DFT results

Crystal & Functional & Remark & Result & expt. \\
\hline
HgZnS (50% Hg)/HgMgS (25% Hg) heterojunction grown on ZnSe(001) & HSE06+SOC & - & conduction band offset Ec(Hg₀.₂₅Mg₀.₇₅S) − Ec(Hg₀.₅Zn₀.₅S) 0.702 eV; valence band offset Ev(Hg₀.₅Zn₀.₅S) − Ev(Hg₀.₂₅Mg₀.₇₅S) 0.598 eV; calculated band gap of Hg₀.₅Zn₀.₅S 1.580 eV; calculated band gap of Hg₀.₂₅Mg₀.₇₅S 2.879 eV & - \\
Sr₀.₅Pb₀.₅HfO₃/PbSnO₃ heterojunction grown on PbSnO₃(001) & a dielectric-dependent hybrid+SOC & this method failed a lab check: barrier for electrons & conduction band offset Ec(PbSnO₃) − Ec(Sr₀.₅Pb₀.₅HfO₃) -1.465 eV & - \\
InAlP (62.5% In)/ZnSe heterojunction grown on GaAs(110) & HSE06+SOC & this method failed a lab check: barrier for electrons & conduction band offset Ec(ZnSe) − Ec(In₀.₆₂₅Al₀.₃₇₅P) -0.137 eV & - \\
GaP/AlP heterojunction grown on AlP(110) & HSE06+SOC & - & conduction band offset Ec(AlP) − Ec(GaP) -0.573 eV; valence band offset Ev(GaP) − Ev(AlP) 0.622 eV; calculated band gap of GaP 2.201 eV; calculated band gap of AlP 2.250 eV & the interface of AlP with GaP (zincblende): valence band offset 0.55 eV (GaP's edge is the higher) \\
PbTiO₃/K₀.₅Na₀.₅NbO₃ heterojunction grown on Ba₀.₅Sr₀.₅TiO₃(001) & a dielectric-dependent hybrid+SOC & this method failed a lab check: barrier for electrons & conduction band offset Ec(K₀.₅Na₀.₅NbO₃) − Ec(PbTiO₃) -0.457 eV & - \\
La0.5Bi0.5ScO3/K0.5Na0.5NbO3 on KTaO3(001) & a dielectric-dependent hybrid+SOC & this method failed a lab check: barrier for electrons & conduction band offset Ec(K₀.₅Na₀.₅NbO₃) − Ec(La₀.₅Bi₀.₅ScO₃) -1.655 eV & - \\
ZnCdS (12.5% Zn)/CdSe heterojunction grown on InP(001) & HSE06+SOC & - & conduction band offset Ec(CdSe) − Ec(Zn₀.₁₂₅Cd₀.₈₇₅S) -0.207 eV; valence band offset Ev(Zn₀.₁₂₅Cd₀.₈₇₅S) − Ev(CdSe) -0.610 eV; calculated band gap of Zn₀.₁₂₅Cd₀.₈₇₅S 2.121 eV; calculated band gap of CdSe 1.304 eV & - \\
In0.8125Al0.1875As0.5P0.5/In0.5Ga0.5As on InP(001) & HSE06+SOC & - & conduction band offset Ec(In₀.₅Ga₀.₅As) − Ec(In₀.₈₁₂₅Al₀.₁₈₇₅As₀.₅P₀.₅) -0.310 eV; valence band offset Ev(In₀.₈₁₂₅Al₀.₁₈₇₅As₀.₅P₀.₅) − Ev(In₀.₅Ga₀.₅As) -0.284 eV; calculated band gap of In₀.₈₁₂₅Al₀.₁₈₇₅As₀.₅P₀.₅ 1.245 eV; calculated band gap of In₀.₅Ga₀.₅As 0.652 eV & - \\